Computed values

Cs2Al2P2S (C2/m), (010) surface, 5.9 Å film by TASK → ionization energy 3.7 eV
As2CdCuLa (#156), V_{As}^0 (4-fold site), 45-atom supercell, referenced to the pure elements by GGA-PBEsol (remark: doubtful) → defect formation energy 2.1 eV
CoCu4Ni3 (#160), (11-20) face, t_film = 6.2 Å by r2SCAN+rVV10 → electron work function 4.5 eV
CeCoSi2 (#63), Al_{Si} (3-fold site), 1 of 16 replaced by SOGGA → energy of substitution 1.2 eV